Simulation summary

C10H9BrO2 [P-1] by r2SCAN+rVV10 -> shortest H–O bond length 1.01 Å, shortest C–H bond length 1.08 Å, shortest C–O bond length 1.25 Å, d<sub>NN</sub>(C–C) 1.36 Å, shortest C–Br bond length 1.90 Å
BaB<sub>4</sub>O<sub>6</sub>F<sub>2</sub> [Cc] by r2SCAN + spin-orbit coupling -> hole-band spin splitting 0.00 meV, energy separation of the spin-split conduction bands 0.00 meV
Sc<sub>5</sub>Ir<sub>6</sub>Ga [Immm] by r²SCAN -> heat of formation -1.0 eV atom⁻¹
NpCm<sub>2</sub>O<sub>6</sub> [P-3m1] by r²SCAN -> bandgap calculated with spin–orbit coupling (SOC) 0.16 eV